vdW-DF-cx predicts that a sheet of MgSnAt4 (C2/m, No. 12) (2 ML) has an IP of 5.27 eV.
DFT-r2SCAN predicts that a (010) slab of SnGeSeTe (R3m, No. 160) (slab thickness = 10.4 Å) has an IP of 4.57 eV.
HLE17 predicts that the (110) surface of SrAuAs (I41md) (6.2 Å film) has an IP of 4.38 eV.
DFT-r2SCAN predicts that a (010) slab of CuCdAlTe3 (Cm, No. 8) (slab thickness = 4.3 Å) has an IP of 5.09 eV.
rev-vdW-DF2 predicts that a (010) slab of Mg2Zn2S3Te (Cm, No. 8) (slab thickness = 4.0 Å) has an IP of 6.37 eV.
HSE06+D3 gives a sheet of Cu2ZrS3 (P2_1/m, No. 11) (1L) an IP of 6.00 eV.
r2SCAN+D4 predicts that a (010) slab of CdZn2O3 (Cc, No. 9) (slab thickness = 10.1 Å) has an IP of 5.69 eV.
r2SCAN+rVV10 predicts that a sheet of low-temperature chromium(III) iodide (2 ML) has an IP of 6.08 eV.
v2-sregTM predicts that a (11-20) slab of Ga3NPSb (P3m1, No. 156) (slab thickness = 3.7 Å) has an IP of 5.48 eV.
revTPSS predicts that the (010) surface of KCNS (Pbcm) (13.1 Å film) has an IP of 5.98 eV.
DFT (LDA) predicts that a (11-20) slab of Y2NiZnO6 (R-3, No. 148) (slab thickness = 10.9 Å) has an IP of 6.48 eV.
r2SCAN+D3(BJ)-ATM predicts that a (101) slab of tetragonal hafnia (slab thickness = 8.8 Å) has an IP of 7.07 eV.
WC gives a (100) slab of Ag2InGaTe4 (I-42m, No. 121) (slab thickness = 15.7 Å) an IP of 4.41 eV.
HISS gives a (010) slab of Zn5SSe2Te2 (Cm, No. 8) (slab thickness = 8.2 Å) an IP of 6.37 eV.
MS0 predicts that a (110) slab of ZrGeO4 (zirconium germanate) (I4_1/amd, No. 141) (slab thickness = 11.9 Å) has an IP of 8.00 eV.
DFT-HSE06 predicts that the (010) surface of Sr2ScBiO6 (P21/c) (8.7 Å film) has an IP of 6.86 eV.
HSE06+D3 predicts that a sheet of Sb2SeTe2 (P-1, No. 2) (1L) has an IP of 5.33 eV.
MGGAC predicts that a sheet of PbFAt (P4/nmm, No. 129) (2 ML) has an IP of 6.49 eV.
optB88-vdW gives a (010) slab of Ge6SiC (Cm, No. 8) (slab thickness = 3.8 Å) an IP of 4.70 eV.
TASK predicts that a (001) film of BaMgS2 (about 9 Å thick (on the ordered crystal's own axes), with Ca for the outermost Ba) has an IP of 5.22 eV.
DFT (LDA) predicts that a (11-20) slab of Zr2N2Te (P6_3/mmc, No. 194) (slab thickness = 3.7 Å) has an IP of 5.48 eV.
DFT-r2SCAN gives a sheet of SnZnSeTe (P6_3mc, No. 186) (2 ML) (remark: doubtful) an IP of 6.18 eV.
r2SCAN+D4 predicts that a sheet of γ-indium monoselenide (2 ML) has an IP of 5.91 eV.
vdW-DF2 predicts that a sheet of Y2GeCl2 (R-3m) (2 layers) has an IP of 4.78 eV.
DFT (LDA) gives a (100) slab of MgC2 (magnesium acetylide) (P4_2/mnm, No. 136) (slab thickness = 11.8 Å) an IP of 6.26 eV.
DFT-HSE06 predicts that a (100) slab of Ba2HfSe4 (I4/mmm, No. 139) (slab thickness = 7.7 Å) has an IP of 4.67 eV.
DFT-HSE06 gives a sheet of GeO (germanium(II) oxide) an IP of 6.25 eV.
DFT-PBEsol gives a (010) slab of CsPdTe (C2/m, No. 12) (slab thickness = 9.1 Å) an IP of 4.15 eV.
MS0 predicts that a (11-20) slab of HgGaSbTe (R3m, No. 160) (slab thickness = 11.1 Å) has an IP of 4.85 eV.
In the lab, ZnSe (F-43m) shows an ionisation energy of 6.76 eV. HSE03 predicts that a (100) slab of ZnSe (zinc(II) selenide) (Pmmn, No. 59) (slab thickness = 6.0 Å) has an IP of 6.36 eV.
HSE12 gives the (010) surface of Zn5S2SeTe2 (Cm) (4.0 Å film) an IP of 6.56 eV.
r2SCAN+rVV10 predicts that a (001) slab of Ni2PtF8 (C2/m, No. 12) (slab thickness = 8.3 Å) (remark: not the ground state) has an IP of 7.34 eV.